DFT results

GeAs2 [#26]; optB86b-vdW; formation energy per atom: -0.02 eV/atom
SrUO4 [Pbcm]; DFT (r2SCAN); formation energy per atom: -3.43 eV/atom [measured: formation enthalpy -1990.8 kJ/mol (β, 298 K)]
NH4F-I; optB86b-vdW; formation energy per atom: -0.91 eV/atom [measured: formation enthalpy -111.6 kcal/mol, or -0.8066 eV/atom (solid, 298 K)]
spinel CdAl2Se4; hybrid DFT (HSE06); formation energy per atom: -0.92 eV/atom
LiCo2O4 [#10]; hybrid DFT (HSE06); formation energy per atom: -1.36 eV/atom
K2MgPd2 [#129]; DFT (r2SCAN); formation energy per atom: -0.22 eV/atom
Pt2AgH [#164]; r²SCAN+rVV10; formation energy per atom: 0.08 eV/atom
BaCaPCl [#160]; r²SCAN+rVV10; formation energy per atom: -1.94 eV/atom